{"formula": "SiO2(101) (α-cristobalite, single SiOH: 4.9 nm⁻²)", "case": "N atom (in C9H17HfN2O3; bonded to 2 C and Hf; accepting an H bond from O; one of 2 alike) of the adsorbed product of the step O-Hf(C5H5)(NMe2)2* + O3 → O-Hf(NMe2)2(C5H5O3)* (earlier: HfCp(NMe2)3 binds at O-H and loses NMe2 as HNMe2), 0.61 nm⁻² coverage", "xc": "HSE06 ΔSCF on r2SCAN+rVV10 geometries", "remark": "not checked against measurements; the product may have lower forms", "N 1s BE shift with respect to N attached to 2 C and one Hf in the free CpHf(NMe2)3 molecule [eV]": 0.55}
{"formula": "hydroxylated monoclinic HfO2(-111), with 2.3 terminal OH and 2.3 bridging OH per nm²", "case": "N atom (in C10H24MoN3; bonded to 2 C and Mo, and to Hf of the surface) of the adsorbed product of the step O-H* + Mo(NtBu)2(NMe2)2 → O-Mo(NtBu)2(NMe2)* + HNMe2, coverage 0.76 per nm²", "xc": "PBEsol ΔSCF on r2SCAN+rVV10 geometries", "remark": "not checked against measurements; the product may have lower forms", "core-level N 1s binding-energy shift (relative to N bonded to 2 C and Mo in gaseous Mo(NtBu)2(NMe2)2) [eV]": 0.21}
{"formula": "β-Si3N4(0001) surface with 6.0 NH2 and 6.0 NH groups per nm²", "case": "N atom (in H4NSi; bonded to 2 H and Si; accepting an H bond from N) of the adsorbed product of the step N-SiH2I* + NH3 → N-SiH2(NH2)* + HI (earlier: SiH2I2 binds at N-H and loses I as HI), 0.67 nm⁻² coverage", "xc": "PBEsol ΔSCF on r2SCAN+rVV10 geometries", "remark": "not checked against measurements; the product may have lower forms", "N 1s core-level shift with respect to N bound to 3 H atoms in gaseous NH3 [eV]": -2.28}